First-principles data

Within r2SCAN meta-GGA, orthorhombic HfW7N8 in Cmmm (on the lattice of HfNb7N8) is found to have an average DOS within approximately ±0.4 eV of the Fermi level of 0.482 states/eV per atom.
Within PET-OMAD-S+D3(BJ) (machine-learned potential), rhombohedral GaAlPSb in R3m (remark: without LO-TO splitting) is found to have a top zone-centre optical mode of 399 cm^-1.
Within PBE+D3(BJ), VSnS4 in P2/m (remark: not the ground state) is found to have an average DOS within approximately ±0.4 eV of the Fermi level of 0.514 states/eV per atom and a largest atomic spin magnetic moment of 0.828 μ_B.
Within DFT (PBE), cubic AlGa3Sb4 in P-43m (+2.4% uniaxial strain along [111]) is found to have a calculated electronic band gap of 0.00 eV.